Computed values

Compound; System; Functional; Remark; Result
bare RuAl(110) surface; "surface Ru atom (bonded to 6 Al and 4 Ru, and to Cl of the adsorbate; 0.2 Å above the adsorbate-free surface's top heavy atom; one of 4 alike) beside intact adsorbed TaCl5, coverage = 1.00/nm2"; r2SCAN+rVV10; at best metastable, as a reacted form is lower; "d_min(Ru–Al) 2.55 angstrom; largest bonded Ru–Al distance 2.69 angstrom; minimum bond distance r_min(Ru–Ru) 2.99 angstrom; Ru-Ru bond length (max) 3.12 angstrom; ruthenium–chlorine bond distance to the adsorbate 2.40 angstrom"
gaseous AsO(OH)2; name: dihydroxooxoarsenic; B2GP-PLYP-D3(BJ)//ωB97X-D3(BJ); not checked against measurements; "vertical ionisation energy (VIE) 10.59 eV; adiabatic ionization energy 8.86 eV; vertical electron affinity EA_v 2.71 eV; adiabatic EA 3.41 eV; first VDE of the corresponding monoanion 3.84 eV"
gas-phase dissociation GaEtCl⁺ → GaCl⁺ + C2H5; -; ωB97M-V//ωB97X-D3(BJ); not checked against measurements; energy change on dissociation at 0 K 3.71 eV
a-SiOC (9 at.% C, H-free, Si42C10O64 supercell); one N2 molecule, lowest-energy interstitial site of one cell, centre 3.45 Å from the nearest pristine host atom, shortest contact with the host N···O 3.27 Å, static configuration; r2SCAN+rVV10; "the glass is a bond-switching model; for the intact gas, which may also react with the glass"; "highest harmonic vibrational wavenumber of the guest in the rigid glass 2490 cm-1; 2nd highest harmonic eigenfrequency of the guest with the glass immobilised 100 cm-1; 3rd highest harmonic normal-mode frequency of the gas species with the glass network fixed 80 cm-1; ω_harm of the guest (4th highest mode, fixed host) 60 cm-1; ω_harm of the guest (5th highest mode, fixed host) 50 cm-1"
amorphous HfO2 with 6.7 OH per nm²; "reaction O-[C4H12NSi]* + Ru(EtCp)2 → O-Ru(EtCp)* + [C4H12NSi]EtCp (Ru(EtCp)2 = bis(ethylcyclopentadienyl)ruthenium) at a full inhibitor layer of bis(dimethylamino)dimethylsilane (bound by SiMe2(NMe2)2 + H* → SiC4H12N* + C2H7N; 1.7 per nm²), 1.19 nm² cell, gas at 10 Pa"; transition-state theory on ωB97M-V//r2SCAN+rVV10; "not checked against measurements; from a constrained structure, not a true saddle; one patch of a glass that a learned potential made; with estimated vibrations"; log10 k_fwd (k_fwd in s⁻¹, adsorbed reactant) at 250 °C -40.8
SiHCl3* dissociation to SiCl3* + H* on Si-terminated IrSi(011) (cell axes ordered b < a < c); -; r2SCAN+rVV10//rev-vdW-DF2; not checked against measurements; energy change of the surface reaction, each species adsorbed on its own -1.67 eV
CH2(ads) on CH3-precovered Ir(111) with a CH3 areal density of 7.8 × 10^14 cm⁻²; surface cell area 1.03 nm²; rev-vdW-DF2; "the layer rearranges into a higher form than its reference, and a lower one may exist; an adsorbed state may be short-lived"; "nearest-neighbour C_ads–Ir_surf distance 2.06 angstrom; C–H bond length in the adsorbate 1.10 angstrom"
NH2 on p(2×2)-O/Ru(0001), 0.25 ML O in hcp hollows; intact molecule, surface coverage 0.99 nm^-2; RPBE; -; shortest interfacial N-Ru bond, adsorbate N to substrate Ru 2.10 angstrom
second intermediate in the aqueous cleavage of the Si-F bond of Si(OSiH3)(OH)2-F (a cluster model of fluorinated SiO2) by water; "3 further explicit waters, in pure water, associative path; at this point: adduct"; ωB97M-V/SMD//B3LYP-D4; -; "Si-F Wiberg bond order (bond to the leaving group) 0.47; intrinsic atomic orbital partial charge on the central silicon atom 1.91 e; intrinsic atomic orbital (IAO) charge of the departing fluorine -0.65 e"
In-substituted wurtzite AlN (8.33% cation-site substitution); (0001) monodomain film, in-plane biaxial strain +1%, a single quasi-random Al44In4N48 configuration; r2SCAN+rVV10; not checked against measurements; "stiffness matrix element C11 368 GPa; stiffness matrix element C12 124 GPa; stiffness matrix element C13 105 GPa; stiffness matrix element C33 345 GPa; stiffness matrix element C44 116 GPa"
N2H4(a) → NH2NH(a) + H(a) on the Mo(110) surface with a preadsorbed fluorine density of 7.1 atoms/nm²; 1.12 nm² of surface per periodic cell; rev-vdW-DF2; the layer rearranges into a higher form than its reference, and a lower one may exist; "N-H bond length in the transition state (breaking bond) 1.32 angstrom; absolute value of the transition-state imaginary frequency, frozen slab 1156 cm-1; net Bader charge on the adsorbate in the activated complex -0.16 e; ZPE correction to Ea,fwd -0.21 eV"
transition state for the gas-phase addition reaction RuOF4 + CH3OH → Ru(CH3O)(OH)F4; triplet channel; ωB97X-D3(BJ); spin-contaminated; "magnitude of the imaginary wavenumber 1202 cm-1; q_Hirshfeld (first reactant fragment) -0.09 e; net spin population (α − β) on the first reactant moiety 1.93"
reaction NbHCp2* → NbH(Cp)* + (Cp)* on Si-terminated NbSi2(10-12); -; optB88-vdW//rev-vdW-DF2; "the same calculation in rev-vdW-DF2 missed its lab check; the barrier may be far too high, as the path may not begin at the reactant's lowest pose; the saddle is mainly another motion than the bond's breaking"; energy barrier for the surface reaction from the adsorbed initial state 1.30 eV
amorphous InGaZnO4 (cooled at 270 K/ps); Zn atom (bonded to 4 O at 1.98 to 2.01 Å), defect-free, quenched sample 7; LAK on r2SCAN geometries; "such values missed their lab check; a learned potential made the glass"; zinc-67 quadrupolar coupling C_Q -4.8 MHz
crystalline Ru(C5H5)(CO)2I; ordered representation of a disordered molecular crystal, in space group P21/c, primitive cell containing 4 formula units; rev-vdW-DF2; this method missed its lab check on differences between like compounds; ZPE correction to the sublimation energy -2.5 kJ mol⁻¹
bare (10-10) surface of GaN; etch step CHF3(g) → CF2 (near the surface, with no covalent bond to it) + F (on 1 Ga) + H (on 1 N) (CHF3 breaking its C-F bond), 0.99 nm² surface cell; r2SCAN+rVV10; charges from the smooth valence density; "net Bader charge on the Ga atom involved in the reaction at the transition state 1.69 e; net Bader charge on the N atom involved in the reaction at the transition state -1.54 e; net Bader charge on the C atom involved in the reaction at the transition state 1.40 e; net Bader charge on the F atom involved in the reaction at the transition state -0.66 e"